DFT results

| Crystal | Space group | Case | Theory | Result |
|---|---|---|---|---|
| VReCo2B2 | Pmn21 | temperature: 1600 | PET-MAD | thermal expansion anisotropy (α_max − α_min along the cell axes) from 300 K to 1600 K in MD with a universal potential 1.3 ppm/°C |
| Cu2Sc3Y | P4/mmm, No. 123 | - | r²SCAN | highest magnetic moment on any atom 0.15 μ_B; saturation magnetization 0.05 T; unsigned degree of spin polarisation at E_F 9 % |